{"compound": "Rb₂LaAgI₆ (rubidium lanthanum silver iodide)", "space_group": "P3̄m1, no. 164", "method": "DFT-HSE06", "remark": "without LO-TO splitting", "highest phonon wavenumber at q = 0 (without LO–TO splitting) [cm⁻¹]": 146}
{"compound": "MoSiGe", "space_group": "P3₂12, no. 153", "method": "BEEF-vdW", "remark": "without LO-TO splitting", "highest phonon wavenumber at q = 0 (without LO–TO splitting) [cm⁻¹]": 346}
{"compound": "Ca2La4Pb2ON", "space_group": "I4/mmm", "system": "on the lattice of Ca2La4Sn2ON", "method": "DFT-r2SCAN", "remark": "without LO-TO splitting", "highest phonon wavenumber at q = 0 (without LO–TO splitting) [cm⁻¹]": 339}
{"compound": "2H-YCuO₂", "space_group": "P6₃/mmc, no. 194", "system": "-0.8% strain applied along the [0001] axis", "method": "DFT-r2SCAN", "remark": "without LO-TO splitting", "highest phonon wavenumber at q = 0 (without LO–TO splitting) [cm⁻¹]": 744}